Sn2Sb2Te3S2 (Cm) (-1.5% biaxial strain in the (100) plane) was studied in LDA, where its calculated bandgap equals 0.0 eV.
Within r²SCAN+SOC, NpIr2Si2 (P4/nmm) (+2.25% uniaxial strain along [001], other dimensions held) (remark: not the ground state) is found to have a calculated bandgap of 0.0 eV.
C₂H₆N₁₀O₂ (P1̄, no. 2) was studied in B1WC, where its calculated bandgap equals 4.7 eV.
Al5As3Se3 (Pmm2) (at 1 GPa) was studied in HSE06, where its calculated bandgap equals 2.1 eV.
Within vdW-DF-cx, Ca₂LaO₆Ru (P1̄, no. 2) (remark: doubtful: the gap is so narrow that the bands may be crossed or inverted) is found to have a calculated bandgap of 0.1 eV.
Within optPBE-vdW, As₂Au₃Lu (C2/m, no. 12) is found to have a calculated bandgap of 0.0 eV.
Al₄BN₄Sb (R3m, no. 160) (P = 1 GPa) was studied in r2SCAN, where its calculated bandgap equals 0.0 eV.
Within HSE12s, hexagonal zirconium(II) oxide (P = 15 GPa) is found to have a calculated bandgap of 0.0 eV.
Within DD-PBE0, carbon ditelluride (Pbcn, no. 60) (+2.4% (001) biaxial strain, out-of-plane dimension fixed) is found to have a calculated bandgap of 2.1 eV.
AgScSe2 (P3m1) was studied in DD-RSH-CAM, where its calculated bandgap equals 2.2 eV.
Within r2SCAN, Lu3CuO6 (P-1) (+1.5% uniaxial strain along [010]) is found to have a calculated bandgap of 0.6 eV.
Cl₆In₂KY (R3, no. 146) (applied [11̄00]–[0001] shear of +4.5%) was studied in DD-RSH-CAM, where its calculated bandgap equals 5.8 eV.